Computed values

reaction MoH2Cp2(g) + NH3(g) → MoN(s) + 25/6 C2H2(g) + 5/3 CH4(g) / optB88-vdW//rev-vdW-DF2 (remark: this method missed its lab check, putting depositions too far uphill) / reaction energy from total electronic energies: 6.30 eV / ΔG at 200 °C with each gas at 1 bar: 2.93 eV / ΔG at 300 °C with each gas at 1 bar: 2.29 eV / ΔG at 400 °C with each gas at 1 bar: 1.66 eV